PtSe4Sn, two-dimensional structure; HSE06@PBE; electron affinity (EA) 4.4 eV
TiHfS2Se2, sheet; DFT-r2SCAN; electron affinity (EA) 5.6 eV
Ga2SSe, two-dimensional structure, -1% biaxial strain in its plane; revPBE (remark: doubtful); electron affinity (EA) 3.7 eV
BiSbSeTe2, two-dimensional structure, +3.2% uniaxial strain in its plane, at right angles to a shortest lattice vector; DFT-PBE (remark: doubtful); electron affinity (EA) 4.8 eV
Ga2SeTe, two-dimensional structure, +2% uniaxial strain along a shortest lattice vector; DFT-r2SCAN (remark: doubtful); electron affinity (EA) 4.4 eV
GeSb2Se2Te2, two-dimensional structure; HSE06@PBE (remark: doubtful); electron affinity (EA) 3.9 eV
Te2W, two-dimensional structure, +1.6% biaxial strain in its plane; DFT-PBEsol; electron affinity (EA) 3.8 eV
HfS4Ti, two-dimensional structure, +1% biaxial strain in its plane; DFT-PBE; electron affinity (EA) 5.6 eV
GeSe, two-dimensional structure; DFT-PBE; electron affinity (EA) 3.4 eV
Sc2SeTe2, two-dimensional structure; DFT-PBE; electron affinity (EA) 4.9 eV
InS, sheet, +1.5% biaxial strain in its plane; MS2; electron affinity (EA) 4.4 eV
In2Se3, two-dimensional structure; DFT-PBEsol; electron affinity (EA) 5.8 eV
Al2SSe, two-dimensional structure, -1% biaxial strain in its plane; HSE06@PBE (remark: doubtful); electron affinity (EA) 3.7 eV
P, two-dimensional structure; rev-vdW-DF2; electron affinity (EA) 4.6 eV
LiSbSe2, two-dimensional structure, +2% biaxial strain in its plane; DFT-PBE; electron affinity (EA) 4.8 eV
BiSb5Se3Te6, two-dimensional structure, -0.75% uniaxial strain along a shortest lattice vector; revPBE+D3(BJ); electron affinity (EA) 4.2 eV
Ga4Te2SeS, sheet, +2.4% biaxial strain in its plane; DFT (LDA) (remark: doubtful); electron affinity (EA) 4.4 eV
AgBP2S6, two-dimensional structure, -1.5% biaxial strain in its plane; PBEsol+D3 (remark: doubtful: it relaxed to a cell whose proportions differ from the given one's by over 8%); electron affinity (EA) 4.1 eV
SSeW, two-dimensional structure, -2% biaxial strain in its plane; PBE+SOC (remark: doubtful); electron affinity (EA) 3.4 eV
MoS6W2, two-dimensional structure, +0.8% uniaxial strain in its plane, at right angles to a shortest lattice vector; DFT-PBE; electron affinity (EA) 4.0 eV
S2W, two-dimensional structure, +1.6% biaxial strain in its plane; DFT-r2SCAN; electron affinity (EA) 4.3 eV
AsSSbTe2, two-dimensional structure, +1.5% biaxial strain in its plane; PBE+D3(BJ) (remark: doubtful: the k-points may have missed a band edge, or a crossing of bands); electron affinity (EA) 5.2 eV
Sb2SeTe2, two-dimensional structure; MS2; electron affinity (EA) 4.3 eV
S2Se2SiSn, two-dimensional structure; SCAN (remark: doubtful); electron affinity (EA) 5.5 eV
GeBi2S2Te2, sheet, +0.8% uniaxial strain in its plane, at right angles to a shortest lattice vector; DFT-PBEsol (remark: doubtful); electron affinity (EA) 4.9 eV
SnO, sheet, +4% biaxial strain in its plane; DFT-r2SCAN; electron affinity (EA) 2.5 eV
As2Te3, sheet; revPBE+D3; electron affinity (EA) 4.2 eV
MoS4W, two-dimensional structure; DFT-r2SCAN; electron affinity (EA) 4.3 eV
GeS, sheet; HSE06@PBE; electron affinity (EA) 3.1 eV
HfS4Sn, two-dimensional structure; WC; electron affinity (EA) 6.3 eV
Mo3SSe3Te2, two-dimensional structure; revPBE (remark: doubtful); electron affinity (EA) 3.7 eV
S3Sb2, two-dimensional structure; PW91; electron affinity (EA) 4.4 eV